Calculated properties

compound	space group	theory	remark	energy of mixing from GaCl and GaBr in the Cmcm structure [meV/atom]
orthorhombic BrClGa2	Amm2	PBEsol0	doubtful: it includes the strain energy of another functional's geometry	1.148